Computed values

Formula & Space group & System & Functional & Remark & Highest zone-center phonon [cm⁻¹] \\
\hline
CdHgSe$_2$ & I$\bar{4}$2d, tetragonal & - & r2SCAN meta-GGA & without LO-TO splitting & 186 \\
Cl$_4$MoOTl & C2, monoclinic & -1.5% biaxial strain in the (100) plane & r2SCAN+rVV10 & without LO-TO splitting & 866 \\
BInSb$_2$ & P$\bar{4}$m2, tetragonal & -1% uniaxial strain along [100] & GGA-PBEsol & without LO-TO splitting & 495 \\
Br$_6$SnZr & R$\bar{3}$, rhombohedral & - & HSE06 hybrid DFT & without LO-TO splitting & 200 \\
Ba$_5$In & P4/mmm, tetragonal & +2.4% biaxial strain in the (100) plane, other dimensions held & GGA-PBEsol & without LO-TO splitting & 83 \\
Ba$_2$HfO$_6$Zr & Fm$\bar{3}$m, cubic & -3% biaxial strain in the (001) plane & BEEF-vdW & without LO-TO splitting & 853 \\
PtS$_2$Se$_2$Ti & C2/m, monoclinic & - & r2SCAN+rVV10 & without LO-TO splitting & 332 \\
Cd$_2$OTe & I$\bar{4}$2d, tetragonal & +1.5% biaxial strain in the (001) plane & r2SCAN meta-GGA & without LO-TO splitting & 406 \\
MgCd4Hg3Se8 & P3m1 & - & PET-MAD-S 1.6+D3(BJ) (machine-learned potential) & without LO-TO splitting & 299 \\
IrPtW$_2$ & P4/mmm, tetragonal & - & GGA-PBEsol & without LO-TO splitting & 185 \\
KSiH3 & P21/m & - & DFT-LDA & without LO-TO splitting & 1847 \\
HfScZr$_2$ & P4/mmm, tetragonal & - & HISS+SOC & without LO-TO splitting & 197 \\
GaIrMg & I4mm, tetragonal & - & HSE06 hybrid DFT & without LO-TO splitting & 329 \\
beryllium sulfide (BeS) & P$\bar{3}$m1, trigonal & -3% biaxial strain in the (0001) plane & rVV10 & without LO-TO splitting & 636 \\
AsB$_6$P$_2$Sb$_3$ & P3m1, trigonal & -2.4% biaxial strain in the (10-10) plane, other dimensions held & r2SCAN meta-GGA & without LO-TO splitting & 800 \\
Mn$_3$Pb & P6$_3$/mmc, hexagonal & - & HSE06 hybrid DFT & doubtful; without LO-TO splitting & 200 \\
CoGe$_3$Ni$_2$ & P4/mmm, tetragonal & - & PET-OMat-S (machine-learned potential) & without LO-TO splitting & 193 \\
MgCd3S4 & R3m & -4.5% biaxial strain in the (10-10) plane, other dimensions held & HISS & without LO-TO splitting & 420 \\
As$_2$In$_4$NP & Cm, monoclinic & at 1 GPa & GGA-PBEsol & without LO-TO splitting & 461 \\
thallium bismuth sulfide (TlBiS$_2$) & R3m, rhombohedral & on the lattice of TlBiSe2 & PET-OMat-S (machine-learned potential) & without LO-TO splitting & 219 \\
Cl$_2$FRb & P4/mmm, tetragonal & +0.5% uniaxial strain along [100] & GGA-PBEsol & without LO-TO splitting & 442 \\
CuIn$_2$PSe$_2$ & I$\bar{4}$m2, tetragonal & - & r2SCAN meta-GGA & without LO-TO splitting & 315 \\
Br$_4$Cs$_2$InNa & P2/m, monoclinic & - & r2SCAN meta-GGA & without LO-TO splitting & 118 \\
B$_2$C$_2$Sr & I4/mcm, tetragonal & - & r2SCAN meta-GGA & without LO-TO splitting & 1247 \\